According to r2SCAN+rVV10, a surface O atom (bonded to 2 In, and to Ti of the adsorbate; 0.1 Å below the adsorbate-free surface's top heavy atom) beside reacted TiCl4 (split into Cl3Ti (on In and O) and Cl (on In)) on clean (111) facet of bixbyite-structured In₂O₃ (coverage 0.56 per nm²) (remark: other products may be lower) has a length of the shortest oxygen–indium bond of 2.22 Å, a largest bond length d(O–In) of 2.26 Å and a bond length between surface O and adsorbate Ti of 1.82 Å.